DFT results

compound, symmetry, method, closest approach in energy of the next band to the lowest conduction band in the vicinity of the CBM [eV], electron effective mass in the lightest direction [m_e], heaviest principal electron mass [m_e], splitting between the spin-up and spin-down conduction band minima [eV], CB to CB+1 separation ΔE at the CBM k-point [eV], smallest separation ΔE_min to the next band for near-edge hole states [eV]
barium fluorotitanate, #225, r²SCAN+U+rVV10, 0.00, 7.64, 7.64, 0.00, 0.18, 0.00